crystal	system	theory	remark	calculated HOMO–LUMO gap of the doped supercell over the sampled k-points [eV]
InGaZnO4 (R3m) with Ti on 25% of the In sites (3.1×10²¹ cm⁻³)	crystal with Ga and Zn in separate layers, periodic array of neutral dopants, at the undoped r2SCAN lattice, no spin-orbit coupling	HSE06 on r²SCAN geometries	not checked against measurements; other states lie between the host-like edges	0.537